DFT results

We ran TASK on F on N's site with added H near the interface of Al2O3 on GaN(0001) (Ga-face GaN(0001)/Al2O3, interface no. 1, 0.4 Å on the GaN side) (remark: one site in one model; includes a wider rearrangement of the stack; the same calculation in HSE06 missed its lab check) and found that its +1/-1 trap level above the GaN valence band edge is 2.68 eV.

We ran DFT-r2SCAN on V_Ga near the SiO2/GaN interface on the polar faces of GaN (5.9 Å deep in GaN from interface 1, the Ga-polar (0001) face of GaN in contact with SiO2, 4-fold N coordinated) (remark: one site in one model; the same calculation in HSE06 missed its lab check) and found that its 0/-1 trap level above the GaN valence band edge is 0.87 eV.

We ran HISS on (V_N + H) near the interface of polar-oriented GaN with overlying Si3N4 (N-face GaN(000-1)/Si3N4, interface no. 2, 6.0 Å on the GaN side) (remark: one site in one model; one charge is only metastable; the same calculation in HSE06 missed its lab check) and found that its 0/-1 trap level above the GaN valence band edge is 4.26 eV.